Calculated properties

At the band alignment (HSE06, as a correction to r2SCAN+rVV10) level, the (01-12) surface of NiVF6 [R-3] (remark: about 0.6 eV more on a face of like energy) shows a VBO for holes coming from CdTe (HSE06, most stable face) of 3.43 eV.